crystal  space group  case  theory  remark  result
L10 MnNi  -  -  AM05  -  density of states within about 0.4 eV of the Fermi energy 1.041 states/eV per atom; max. atomic spin moment m_s 3.170 Bohr magnetons
monoclinic Ga3AlN3As  #6  -  vdW-DF-cx  -  density of states within about 0.4 eV of the Fermi energy 0.054 states/eV per atom
tetragonal HfSc3Ta4Ga4  #107  -4.5% axial strain along [100] at fixed cross-section  LDA  -  density of states within about 0.4 eV of the Fermi energy 0.780 states/eV per atom
cubic TiIrGe  #216  -  LDA  -  density of states within about 0.4 eV of the Fermi energy 1.102 states/eV per atom
orthorhombic Zr2Ta2SiGe  #74  biaxial ε_∥ = -1%, (001) plane  LDA  -  density of states within about 0.4 eV of the Fermi energy 0.411 states/eV per atom
GeCSi6  Pm  -  TPSS  -  density of states within about 0.4 eV of the Fermi energy 0.102 states/eV per atom
trigonal TiTaNbC3  #164  -  LDA  -  density of states within about 0.4 eV of the Fermi energy 0.312 states/eV per atom
orthorhombic NbVNi4  #65  -  PBEsol  doubtful: it relaxed to a cell whose proportions differ from the given one's by over 8%  density of states within about 0.4 eV of the Fermi energy 0.743 states/eV per atom; maximum phonon frequency at Γ (simulation cell) 281.5 cm⁻¹; mixing energy relative to NbNi2 and VNi2 in the I4/mmm structure 18.65 meV per atom
tetragonal HfZr2Cu  #123  -  PBEsol  -  density of states within about 0.4 eV of the Fermi energy 0.876 states/eV per atom
La2Mn3CoGe4  C222  -  HSEsol  -  density of states within about 0.4 eV of the Fermi energy 0.258 states/eV per atom; spin polarisation in the vicinity of the Fermi level -21.94 %; max. atomic spin moment m_s 4.183 Bohr magnetons; mixing energy relative to LaMn2Ge2 and LaCo2Ge2 in the I4/mmm structure -29.44 meV per atom
NbCr2C2N  Amm2  -  rMS-RPBEl  -  density of states within about 0.4 eV of the Fermi energy 0.350 states/eV per atom
MnAgAu2S4  I-42m  -  HSE06  -  density of states within about 0.4 eV of the Fermi energy 0.409 states/eV per atom; spin polarisation in the vicinity of the Fermi level 52.53 %; maximum phonon frequency at Γ (simulation cell) 298.4 cm⁻¹; max. atomic spin moment m_s 4.117 Bohr magnetons
orthorhombic Ba4Pt2ZnCuSb4  #44  -  r2SCAN  -  density of states within about 0.4 eV of the Fermi energy 0.212 states/eV per atom
CsKAgF5  Pmmm  -  TASK  -  density of states within about 0.4 eV of the Fermi energy 0.441 states/eV per atom
In3Te2S2  C2/m  -  r2SCAN  -  density of states within about 0.4 eV of the Fermi energy 0.225 states/eV per atom; Hill shear modulus 21.82 GPa; Young's modulus (Voigt–Reuss–Hill average) 56.24 GPa; maximum phonon frequency at Γ (simulation cell) 226.1 cm⁻¹; Poisson's ratio (Voigt–Reuss–Hill average) 0.289; polycrystalline P-wave velocity 3.533 km s⁻¹
BaNbP2O8  C2/m  +2.25% uniaxial strain along [100], other dimensions held  OFR2  doubtful: a missing or small moment may come from starting with too little spin, or none  density of states within about 0.4 eV of the Fermi energy 0.491 states/eV per atom